Calculated properties

Compound, Symmetry, Case, Functional, Remark, Result
polar orthorhombic (Pca21) Hf0.5Zr0.5O2 with Cr on 6.25% of the cation sites and compensating vacancies on 1.56% of the O sites, -, "stress-free, one quasi-random Hf15Zr15Cr2O63 cell, uniform polarization reversal with the polar and spacer layers swapping roles", r²SCAN, the same calculation in r2SCAN+rVV10 missed its lab check; another path to the same state is lower; real films switch at far lower fields, "ideal coercive field from the steepest point of the switching energy profile, forward 12.1 MV/cm; backward-switching intrinsic Ec, from the steepest gradient of the energy–polarization path 8.7 MV/cm"
gas-phase dissociation AuMe2 → AuMe + CH3, -, -, r²SCAN-D4//ωB97X-D3(BJ), not checked against measurements, BDE(0 K) 1.15 eV
MoS2/MoS2/WS2 trilayer (bottom to top) with AbA BaB AbA stacking, -, "sites labeled bottom to top, uppercase for anions and lowercase for cations, strained to the same lattice parameter", rev-vdW-DF2 with spin-orbit coupling, not checked against measurements, contribution of layer 2 from the bottom to the conduction band minimum 50 %; contribution of layer 3 from the bottom to the conduction band minimum 13 %
amorphous GaZnO_x (Ga/Zn = 5/1), -, "O atom (bonded to 2 Ga and 1 Zn; 3.86 Å from the defect) at interstitial H (charge +1; as a hydroxyl; nearest metals Ga at 2.4 Å, Ga at 2.6 Å, Ga at 2.6 Å, Ga at 2.8 Å and Ga at 3.4 Å)", r²SCAN, such values missed their lab check; a learned potential made the glass; includes a lasting rearrangement of the glass, electric quadrupole coupling constant C_Q of the O-17 nucleus 3.58 MHz; electric-field-gradient (EFG) asymmetry η 0.65
Si, -, "C_Si-Ga_Si complex, trigonal C_3v center, charge q = -1", RPBE at r²SCAN's lattice, -, mean C–Si distance over 3 neighbors of the defect C atom in a 64-site cell with one k-point 1.979 angstrom
"OH-covered Cu2O(100) (5.6 bridging OH per nm²), a model for native Cu oxide", -, "full inhibitor layer of aniline (bound by aniline + OH* → C6H6N* + H2O), supercell area 1.43 nm², surface density 4.2 molecules per nm²", r²SCAN+rVV10, -, absolute energy of the slab's highest occupied level (vs. vacuum) -4.07 eV; energy of the slab's lowest empty electronic level with the vacuum level at zero -2.86 eV
bond breaking in a free LuS molecule to give neutral Lu and S atoms, -, -, CCSD(T)//ωB97X-D3(BJ), "not checked against measurements; includes a large, rough spin-orbit shift; an atom's spin-orbit lowering may be too small", BDE(0 K) 5.04 eV
Al3V, "I4/mmm, no. 139", "vanadium-on-Al antisite defect, Al 2b site, D0_22 structure", r²SCAN + defect scattering theory, "not checked against measurements; only the initial slope, as a whole at.% may add far less; it's magnetic in only some functionals", isotropic average of the dilute-limit defect resistivity per at.% 86.7 μΩ cm per at.%; dilute-limit defect resistivity per at.% for current along a 106 μΩ cm per at.%; specific residual resistivity along the c axis (dilute limit) 48.7 μΩ cm per at.%
clean (111) surface of copper, -, "reaction SiMe3(NHSiMe3) → C6H18NSi2* + H* (by C-H scission; SiMe3(NHSiMe3) = hexamethyldisilazane), surface cell area 0.88 nm², p = 10 Pa", transition-state theory on r²SCAN+rVV10, this method missed its lab check on sticking probabilities; assumes that the H is carried off; crowded by its periodic images, "log₁₀ of the net reaction rate per surface site (s⁻¹) at 150 °C, side reactions ignored -4.8; log₁₀ of the net reaction rate per surface site (s⁻¹) at 250 °C, side reactions ignored -4.0; log₁₀ of the net reaction rate per surface site (s⁻¹) at 350 °C, side reactions ignored -3.5; log₁₀ of the net reaction rate per surface site (s⁻¹) at 450 °C, side reactions ignored -3.1"
gaseous WF4Cl2, -, name: dichlorotetrafluorotungsten, binary-encounter-Bethe (BEB) theory on Hartree-Fock orbitals with an ωB97M-V threshold, not checked against measurements; Hartree-Fock's electronic state may differ from DFT's, electron collisional ionisation rate coefficient in a Maxwellian plasma with kT_e = 2 eV 7.8e-17 m³/s; electron collisional ionisation rate coefficient in a Maxwellian plasma with kT_e = 3 eV 9.7e-16 m³/s; electron collisional ionisation rate coefficient in a Maxwellian plasma with kT_e = 5 eV 8.9e-15 m³/s; electron collisional ionisation rate coefficient in a Maxwellian plasma with kT_e = 10 eV 6.1e-14 m³/s
amorphous InZnO_x (In/Zn = 1/5), -, "O atom (bonded to 4 Zn; 3.46 Å from the defect) at an O vacancy (charge +2; the missing O was bonded to 2 In and 2 Zn; nearest metals In at 1.8 Å, Zn at 2.2 Å, Zn at 2.5 Å, In at 2.9 Å and Zn at 3.2 Å)", r²SCAN, "not checked against measurements; a learned potential made the glass; without the cell's charged background, about 0.2 eV higher per unit of positive charge; with the core hole its sign may differ", initial-state O 1s binding energy relative to the average for oxygen in the defect-free film 0.15 eV; initial-state ΔBE(O 1s) vs. the same atom without the defect -0.02 eV
amorphous In-Ga-Zn oxide (In:Ga:Zn = 3:2:1), -, "H atom (neighbours In at 1.77 Å (which has 4 O), Zn at 1.93 Å (4 O); nearest O at 2.43 and 2.78 Å) at an O vacancy holding one H (charge +1; as H on metal; the missing O was bonded to 2 In and 1 Zn; nearest metals In at 1.9 Å, Zn at 2.3 Å, In at 2.6 Å, Ga at 2.9 Å and Ga at 3.3 Å)", r²SCAN, "such values missed their lab check, which had only other elements; a learned potential made the glass; includes a lasting rearrangement of the glass", ²H QCC (C_Q) 0.069 MHz; electric-field-gradient (EFG) asymmetry η 0.11
Mo(110) with adsorbed Mo(PF3)6, -, -, optB88-vdW//rev-vdW-DF2, the same calculation in rev-vdW-DF2 missed its lab check, "energy of adsorption (negative = exothermic) -0.65 eV; formation energy taking Mo(s), HF(g), PH3(g) and H2(g) as the reference states -13.05 eV"
Pca2₁ ZrO2 with Lu on 12.5% and Nb on 12.5% of the cation sites, -, "zero stress, single Zr24Lu4Nb4O64 SQS, lowest-energy unconstrained switching path found, 32 f.u. reversed", LDA, not checked against measurements, switching barrier Eb 26.3 meV per formula unit
unsupported 6-cation-layer HfO2 (100) slab cleaved from the tetragonal P42/nmc phase, -, "pristine surface, indexed using lattice parameters 3.6, 3.6 and 5.2 Å", one-shot HSE06 on r²SCAN+rVV10 orbitals and geometries, "not checked against measurements; the film left that phase as it relaxed, and what it became depends on the search", "surface excess energy per unit area relative to the parent crystal, averaged over both sides 1.158 J/m2; relative energy ΔE referenced to monoclinic P21/c bulk 598.5 meV per cation"
sapphire (Al2O3), -, "C_Al-F_O complex, charge-state-specific ground-state geometry", DD-r²SCAN, not checked against measurements, "relaxation volume at charge +2, Fermi level at the top of the valence band 2.7 Å3; defect relaxation volume in charge state +2 at EF = E_CBM 18.8 Å3; linear strain dependence of the formation energy under in-plane biaxial tension on (001), defect charge +2, Fermi level pinned at the valence band edge 219 meV/%; strain derivative of the defect formation energy for uniaxial stress along [100] (tensile strain positive), charge state +2, EF at the VBM, minimum over defect orientations 69 meV/%; maximum strain derivative of the defect formation energy over orientations, uniaxial tension along [100], charge state +2, Fermi level at the VBM 93 meV/%"
gas-phase dissociative ionization e⁻ + MoCl(OMe) → MoCl + OCH3⁺ (rearranged) + 2 e⁻, -, -, r²SCAN-D4//ωB97X-D3(BJ), not checked against measurements, thermochemical onset at 0 K 10.90 eV
SiH3F adsorbed on tetragonal MoSi2(110) with mixed Mo/Si termination, -, -, rev-vdW-DF2, -, ΔZPE_ads -0.06 eV; net Bader charge of the adsorbate -0.47 e; change in work function due to adsorption of one adsorbate per 1.25 nm² 0.41 eV; wavenumber of the stiffest harmonic adsorbate mode 2104 1/cm
rock-salt TaC(001) / hcp Ru(0001) junction, -, "stacking from bottom to top, 3:5 coincidence cell, strain ≤ 2.5%, close-packed rows rotated by 14° from one crystal to the next", PBEsol + spin-orbit coupling + Landauer transport, the same calculation in r2SCAN missed its lab check on sharp joins of pure metals; an idealized interface, AR 1.10 fΩ m²; avg. electron reflectance as seen from the bottom TaC side 45.1 %; mean electron reflection probability for incidence from the upper Ru 69.3 %; area-normalized Landauer conductance 0.5182 ×10¹⁵ S/m²
SiGe (F-43m) with In on 3.12% of the Si sites (7.3×10²⁰ cm⁻³), -, "ordered alloy, periodic array of neutral dopants, at the undoped r2SCAN lattice, site symmetry -43m", r²SCAN, not checked against measurements, average In nearest-neighbor distance 2.549 angstrom; In displacement from the substitutional site 0.00 angstrom; ⟨dNN⟩ of the replaced atom in the pure host 2.402 angstrom
first transition state in the aqueous cleavage of the Si-N bond of Si(NHSiH3)2(OH)-NHSiH3 (a cluster model of silicon nitride) by F⁻, -, "3 further explicit waters, etchant at 1 mol/L, associative path; at this point: Si-F forms", ωB97M-V/SMD//B3LYP-D4, -, Wiberg bond index (WBI) for the Si-N bond to the departing group 0.72; central Si atomic charge (IAO) 1.76 e; partial charge on the leaving nitrogen from intrinsic atomic orbital analysis -1.17 e; bond order (Wiberg) of the nascent Si–F bond 0.20
gaseous Ru(O2CH)2⁻, -, "doublet, anion of: bis(formato)ruthenium", PBE0-D3(BJ)//ωB97X-D3(BJ), a ground state's spin is unsure, electronic energy of the S = 3/2 state relative to the S = 1/2 state -0.06 eV
amorphous-phase SnO2, -, "reaction Sn-O + HF → Sn-F + H-O of one molecule with one Sn-O bond, product structure, from one representative bond of length 2.25 Å between the attacked Sn (bound to 6 O) and the departing O (bound to 3 Sn, at 106° and 118° to the bond)", r²SCAN+rVV10, a learned potential made the glass; other bonds change too; the molecule splits at another bond first, Sn–O distance (attacked atom to leaving atom) 2.82 angstrom; internuclear distance r between the attacked tin and the fluorine of the attacking molecule 2.30 angstrom; interatomic distance between the reacting molecule's F and the migrating H 1.51 angstrom; internuclear distance r from the migrating H to the leaving-group O 1.00 angstrom
bare GaAs(110), -, "band of the Hf-Cl stretch of Cl bonded to Hf (the higher in wavenumber of 2 such; one mode per cell) at the reacting site after the step HfCl4 → HfCl3* + Cl*, simulation cell of 1.4 nm²", PBEsol, the product may have lower forms, mean internuclear distance r of the bonds taking part in the stretch 2.281 angstrom